[r2SCAN+rVV10//rev-vdW-DF2] adsorbed SiH2Cl2 on the Si-terminated (111) surface of C54-phase TiSi2 at a N(CH3)2 precoverage of 3.7 nm⁻², simulation cell of 1.36 nm² in the surface plane (remark: the same calculation in rev-vdW-DF2 missed its lab check on clean surfaces; an adsorbed state may be short-lived; it may split as it lands): adsorption energy, with more negative values meaning stronger binding = -0.36 eV
[transition-state theory on ωB97M-V//PBE0-D3(BJ)] gas-phase reaction MoOF3 + H2 → Mo(O)HF2 + HF (remark: not checked against measurements): log10 of the pseudo-first-order rate constant in s⁻¹ at 100 Pa of co-reactant and 200 °C = -6.9, log10 of the pseudo-first-order rate constant in s⁻¹ at 100 Pa of co-reactant and 300 °C = -5.1, log10 of the pseudo-first-order rate constant in s⁻¹ at 100 Pa of co-reactant and 400 °C = -3.8
[PBEsol + Landauer transport] CsCl-type NiAl(110) / F (6.9 atoms/nm²) / CsCl-type NiAl(110) stack, sequence from the lowest layer up, close-packed atomic rows parallel to each other (remark: the same calculation in r2SCAN missed its lab check on sharp joins of pure metals; an idealized interface; a lower structure may exist): resistance-area product = 1.02 fΩ m², mean electron reflection probability = 51.2 %, area-normalised Landauer conductance, G/A = 0.5028 ×10¹⁵ S/m²
[PBEsol] adsorbate-free Cu(111), band of the symmetric Hf-Cl stretch of Cl bonded to Hf (one mode per cell) at the reacting site after the step HfCl4 → HfCl3* + Cl*, lateral cell size 0.9 nm² (remark: such values missed their lab check in r2SCAN+rVV10; the product may have lower forms): ν̃_harm = 359 1/cm